DFT results

- Mn2Cr3GaS8 (R-3m): DFT (LDA) (remark: not the ground state; doubtful: the run may have ended in a false, metastable or unconverged electronic or spin state) magnetic moment 0.0 μB per atom
- Eu2STe (P4/mmm): hybrid DFT (HSE06) magnetic moment 3.5 μB per atom
- trigonal CoNi4Al5 (P3m1, no. 156): DFT (r2SCAN) magnetic moment 0.2 μB per atom
- tetragonal TiTa2Fe3 (P4/mmm, no. 123): DFT (r2SCAN) (remark: doubtful: a reported test of magnetic order or of stability may not show what is said of it) magnetic moment 0.3 μB per atom
- hexagonal Mn3Si (P6_3/mmc, no. 194), ↑↑ spin arrangement: DFT (PBEsol) magnetic moment 1.0 μB per atom
- RuCoNiCu2Al5 (Amm2), -3.6% uniaxial strain along [001], other dimensions held: DFT (PBEsol) magnetic moment 0.0 μB per atom
- hexagonal V2MoSe6 (P-6m2, no. 187): sX-LDA magnetic moment 0.3 μB per atom
- orthorhombic Mn2HfWO8 (Cmmm, no. 65): PBEsol+SOC magnetic moment 0.7 μB per atom
- orthorhombic Ba2Cr4As4N (Pmmm, no. 47), FM ordering: DFT (r2SCAN) magnetic moment 1.0 μB per atom
- hexagonal Ni6CuGe (P-6m2, no. 187), +3% uniaxial deformation along [1-100]: DFT (PBEsol) magnetic moment 0.2 μB per atom
- hexagonal W2Fe3As (P6_3/mmc, no. 194): GAM magnetic moment 1.2 μB per atom
- rhombohedral Cs4CrSiBr12 (R-3m, no. 166): DFT (PBEsol) magnetic moment 0.1 μB per atom